First-principles data

- CaCO (I4mm), (100) surface, 7.2 Å film: PBE density of states within about 0.2 eV of the Fermi energy 0.400 states/eV per atom
- titanium (Ti), (10$\bar{1}$0)-oriented film, with a thickness of about 14 Å: PBEsol density of states within about 0.2 eV of the Fermi energy 1.218 states/eV per atom
- Al$_{2}$Cd (I4/mmm): PBEsol density of states within about 0.2 eV of the Fermi energy 0.376 states/eV per atom, ⟨v$_{F}$⟩ 13.43 10⁵ m/s
- L12 cerium trialuminide (111), 14.9 Å thick film: r2SCAN (remark: doubtful) density of states within about 0.2 eV of the Fermi energy 1.337 states/eV per atom